| Formula | Symmetry | Functional | Result |
|---|---|---|---|
| Li3GaH6 | P21/c | r2SCAN shifted to the HSE06 gap | refractive index at long wavelengths 2.02; electronic permittivity 4.10; refractive index at 589 nm 2.10; birefringence at long wavelengths 0.042; birefringence at 589 nm 0.047; Abbe number 20 |
| vanadium fluorophosphate (V(PO4)F) | #2 | r2SCAN+U shifted to the HSE06 gap | refractive index at long wavelengths 1.94; electronic permittivity 3.75; refractive index at 589 nm 2.03; birefringence at long wavelengths 0.254; birefringence at 589 nm 0.300; Abbe number 11 |
| TlCr3Se5 | #12 | r2SCAN shifted to the HSE06 gap | refractive index at long wavelengths 3.24; electronic permittivity 10.5; refractive index at 589 nm 4.11; birefringence at long wavelengths 0.150; birefringence at 589 nm 0.384; onset of direct absorption at 1 per μm 1.75 eV |
| Pr2Nb2O7Cl2 | C2/m | r2SCAN shifted to the HSE06 gap | refractive index at long wavelengths 2.14; electronic permittivity 4.59; refractive index at 589 nm 2.20; birefringence at long wavelengths 0.047; birefringence at 589 nm 0.061; Abbe number 27 |
| Sr5PbSe6 | #12 | r2SCAN+rVV10 shifted to the HSE06 gap | refractive index at long wavelengths 2.35; electronic permittivity 5.51; refractive index at 589 nm 2.49; birefringence at long wavelengths 0.001; birefringence at 589 nm 0.002; Abbe number 13 |
| Cs3(NH3)4F3 | #220 | r2SCAN shifted to the HSE06 gap | refractive index at long wavelengths 1.53; electronic permittivity 2.34; refractive index at 589 nm 1.54; Abbe number 68; onset of direct absorption at 1 per μm 6.77 eV; computed onset above band gap 0.09 eV |
| PtCrGeO6 | #102 | r2SCAN shifted to the HSE06 gap | refractive index at long wavelengths 3.15; electronic permittivity 9.95; refractive index at 589 nm 1.46; birefringence at long wavelengths 0.015; birefringence at 589 nm 1.141; onset of direct absorption at 1 per μm 1.57 eV |
| CsYBeSe3 | Cmcm | r2SCAN+rVV10 shifted to the HSE06 gap | refractive index at long wavelengths 2.24; electronic permittivity 5.00; refractive index at 589 nm 2.35; birefringence at long wavelengths 0.101; birefringence at 589 nm 0.139; Abbe number 14 |